{"compound": "kotulskite (PdTe)", "system": "r2SCAN structure", "method": "r2SCAN+SOC", "ballistic conductance per area (across the (0001) plane) [×10¹⁵ S/m²]": 0.823, "ballistic conductance per area (across the (10-10) plane) [×10¹⁵ S/m²]": 0.557, "ballistic conductance per area (across the (11-20) plane) [×10¹⁵ S/m²]": 0.581, "ballistic conductance per area (across the (10-11) plane) [×10¹⁵ S/m²]": 0.620}
{"compound": "Si–O bond cleavage in Si(OH)3-OSi(OH)3 (a cluster model of SiO2) by H3PO4 in aqueous solution", "system": "3 further explicit waters, etchant at 1 mol/L, associative path", "method": "PBE0-D3(BJ)/SMD//B3LYP-D4", "remark": "this method missed its lab check", "Gibbs energy barrier at 25 °C (largest rise from the reactants or any minimum reached first) [kJ/mol]": 72.1, "log10 of the Eyring rate per bond in s⁻¹ (25 °C, 1 mol/L of etchant)": 0.2}
{"compound": "isolated neutral C–V atom pair", "system": "lowest electronic state found, spin-unrestricted", "method": "scalar-relativistic r2SCAN", "remark": "spin-contaminated, so the true ground state's may differ", "net number of unpaired spins (1.4 Å apart)": 1}
{"compound": "Si3N4", "system": "recoiling N atom, β-Si3N4 structure, on a threefold axis, bonded to 3 Si, 182-atom cell at 0 K, kicked along [0.03 -0.27 0.24 1], 41° from pointing at a bonded neighbour, on a line that passes 0.9 Å from the N atom 2.7 Å ahead, one trajectory after a recoil of 17.2 eV", "method": "HSE06 on r2SCAN geometries", "remark": "not checked against measurements", "potential energy over the perfect crystal's (at the trajectory's highest frame) [eV]": 14.78}
{"compound": "polar orthorhombic (Pca21) ZrO2 with Zn on 6.25% of the cation sites and compensating vacancies on 3.12% of the O sites", "system": "stress-free, one quasi-random Zr30Zn2O62 cell, single domain, axis 1 the long one and 3 along the polarization as counted from fluorite", "method": "HSE06", "remark": "not checked against measurements", "piezoelectric constant e33 [C/m²]": -0.88, "piezoelectric constant e31 [C/m²]": -1.41, "piezoelectric constant e32 [C/m²]": -1.48, "piezoelectric constant e15 [C/m²]": -0.12, "piezoelectric constant e24 [C/m²]": 0.71}
{"compound": "amorphous indium gallium zinc oxide with an atomic ratio of In:Ga:Zn = 4:2:3", "system": "In atom (bonded to 4 O; to 5 O without the defect; 2.03 Å from the defect) at an O vacancy holding one H (charge -1; as H on metal; the missing O was bonded to 1 In, 1 Ga and 2 Zn; nearest metals Zn at 1.6 Å, In at 2.0 Å, In at 2.2 Å, Zn at 2.3 Å and Ga at 3.0 Å)", "method": "LAK on r2SCAN geometries", "remark": "such values missed their lab check, which had only other elements; a learned potential made the glass; it may ionize in a larger cell; metals trap two of the electrons, and in HSE06 such forms are almost never as stable as charge +1", "quadrupole coupling C_Q of ¹¹⁵In [MHz]": -83}
{"compound": "cubic Rh", "space_group": "No. 225", "system": "Sn on Rh's site at the 1/2⟨110⟩ 60° dislocation, Burgers vector 1/2⟨110⟩, line along ⟨110⟩, glide plane (111), one defect per 8.0 Å of line", "method": "PBEsol", "distance from Sn to its nearest atom (at the core) [Å]": 2.63, "Löwdin charge of Sn (at the core) [e]": -0.21, "distance of its best site from the core's centre [Å]": 3.0, "excess Voronoi volume of its best site in the clean core [%]": 7.3}
{"compound": "gas-phase dissociation GaCl3(PMe3) → GaCl3 + PMe3", "method": "ωB97M-V//ωB97X-D3(BJ)", "remark": "not checked against measurements", "bond dissociation energy at 0 K [eV]": 1.51}
{"compound": "Cl on O's site in amorphous In-Ga-Zn oxide (In:Ga:Zn = 2:3:1)", "system": "Fermi level at the conduction band minimum, against ½Cl2 and ½O2", "method": "HSE06 (relaxed in HSE06)", "remark": "a learned potential made the glass; not checked against measurements", "standard deviation over sites of the formation energy (charge +1) [eV]": 0.42}
{"compound": "amorphous Ta2O5 with 4.7 OH per nm²", "system": "HfCl4 adsorbed on a full inhibitor layer of butanethiol (bound by BuSH + OH* → C4H9S* + H2O; 3.1 per nm²), 1.27 nm² cell, gas at 10 Pa", "method": "transition-state theory on optB88-vdW//r2SCAN+rVV10", "remark": "not checked against measurements; one patch of a glass that a learned potential made; the slab has a lower form; with estimated vibrations", "log10 of the equilibrium fractional coverage by the intact molecule, ignoring reactions (250 °C)": -0.2}
{"compound": "a regular Al-O bond near the interface of amorphous ZrO2 on amorphous Al2O3", "system": "1.0 Å into the amorphous Al2O3 from interface 1, total charge 0, reaction: among the atoms of Al-O + HF, a step that breaks Zr-F, Zr-F, O-Al, O-H and Al-O and forms O-H, Al-F and Al-F", "method": "HISS + transition-state theory with a kT/h prefactor", "remark": "one path at one site in one model; a more direct path may be much lower; an end point may not be fully relaxed; not checked against measurements", "log10 of the zero-point-corrected forward rate per second (at 125 °C)": -4.3, "log10 of the zero-point-corrected forward rate per second (at 400 °C)": 3.0, "log10 of the zero-point-corrected reverse rate per second (at 125 °C)": -7.6, "log10 of the zero-point-corrected reverse rate per second (at 400 °C)": 1.0}
{"compound": "gas-phase electron–PdO2 collision process yielding the PdO⁺ fragment ion, a neutral O atom and 2 free electrons", "method": "r2SCAN-D4//ωB97X-D3(BJ)", "remark": "not checked against measurements; a ground state's spin is unsure", "thermochemical threshold energy at 0 K [eV]": 12.03}
{"compound": "the reaction CH3CH(CH3)OH* → CH3CH(CH3)O* + H* on Ru(0001)", "method": "rev-vdW-DF2", "remark": "not checked against measurements", "reaction energy (each species adsorbed separately) [eV]": -0.79}
{"compound": "amorphous indium gallium zinc oxide with an atomic ratio of In:Ga:Zn = 4:1:1", "system": "In atom (bonded to 6 O and 1 H; to 6 O without the defect; 2.04 Å from the defect) at interstitial H (charge -1; as H on metal; nearest metals In at 1.9 Å, In at 2.0 Å, Ga at 2.8 Å, In at 3.0 Å and In at 3.1 Å)", "method": "r²SCAN", "remark": "not checked against measurements; a learned potential made the glass; usually not the lowest form at this charge; without the cell's charged background, about 0.2 eV higher per unit of positive charge; with the core hole its sign may differ", "initial-state In 1s binding-energy shift (relative to its element's mean in the defect-free film) [eV]": 0.00, "initial-state In 1s binding-energy shift (relative to the same atom without the defect) [eV]": -0.05}
{"compound": "unsupported 8-cation-layer (011) slab cleaved from ferroelectric o-ZrO2 (Pca21)", "system": "polar axis c, at -1.5% biaxial strain, bare, faces named by its polarization as cut", "method": "one-shot HSE06 on r2SCAN+rVV10 orbitals and geometries", "remark": "not checked against measurements; the film left that phase as it relaxed, and what it became depends on the search; the k-mesh can miss a band edge", "ionisation energy (polarization's positive face) [eV]": 6.84, "ionisation energy (polarization's negative face) [eV]": 6.84, "electron affinity (polarization's positive face) [eV]": 1.63, "electron affinity (polarization's negative face) [eV]": 1.63, "computed band gap (counting any surface states) [eV]": 5.2}
{"compound": "InGaZnO4 in a low-density amorphous state at 4.75 g/cm³", "system": "In atom (bonded to 5 O at 2.08 to 2.20 Å), defect-free, quenched sample 8", "method": "r2SCAN with semicore states", "remark": "such values missed their lab check, which had only other elements; a learned potential made the glass; the sign means little, as η is near 1", "quadrupole coupling C_Q of ¹¹⁵In [MHz]": 134}